Calculated properties

V3W2 (Fmmm); optB88-vdW; density of states within about 0.4 eV of the Fermi level 1.072 states/eV per atom
tetragonal BiAsO₄ (bismuth arsenate) (No. 88); rev-vdW-DF2; lowest optical phonon at the zone centre (negative if imaginary) 80.14 cm⁻¹
monoclinic Th₄N₄ClF₃ (No. 8); r2SCAN; volume 18.3 Å³/atom
rhombohedral PdPtF₆ (No. 148), +0.5% uniaxial deformation along [0001]; r2SCAN+SOC; density of states within about 0.2 eV of the Fermi level 1.094 states/eV per atom
tetragonal RuCuZn (No. 129), lattice parameters set to RuCuAl values; PET-MAD-S 1.6 (machine-learned potential); lowest optical phonon at the zone centre (negative if imaginary) 110.9 cm⁻¹
tetragonal InAlPAs (No. 115); PBEsol; volume 24.0 Å³/atom
tetragonal CoGaGe (No. 129); HSE06 (remark: doubtful); volume 14.3 Å³/atom
rhombohedral Cd₃HgTe₄ (No. 160), +1.5% uniaxial deformation along [11̄00]; HSE06; calculated band gap 0.86 eV; vs observed: Cd0.75Hg0.25Te (alloy, F-43m): optical gap 1.15 eV (film, electrodeposited as x = 0.72, annealed at 300 C with Hg loss, optical absorption)
cubic ScCu₄Al (No. 216); HSE12s; volume 14.2 Å³/atom
tetragonal NaLi₂BrI₂ (No. 139), 4 GPa; r2SCAN+D3(BJ); lowest optical phonon at the zone centre (negative if imaginary) 51.29 cm⁻¹; mean electronic relative permittivity 3.751; long-wavelength refractive index (mean over directions) 1.937; birefringence (extraordinary less ordinary index) -0.024
tetragonal HfCuSi₂ (No. 129), (001)-plane biaxial strain: +2.4%; r2SCAN (remark: without LO-TO splitting); highest zone-center phonon frequency 345 cm-1
orthorhombic Sc₄Sb₃Se (No. 25); HSE06; formation energy -1.29 eV/atom
Cs2SbOF5 (I4mm); HSE06; calculated band gap 5.02 eV
tetragonal MgRh₂B₂ (No. 139); r2SCAN+rVV10; density of states within about 0.2 eV of the Fermi level 0.130 states/eV per atom
trigonal Zr₂Ni₄ZnAl (No. 164); PET-OMat-S (machine-learned potential); volume 14.6 Å³/atom
monoclinic K₂CdBr₂Cl₂ (No. 12), (001)-plane biaxial strain: -2.25%, cell clamped out of plane; r2SCAN; lowest optical phonon at the zone centre (negative if imaginary) 56.83 cm⁻¹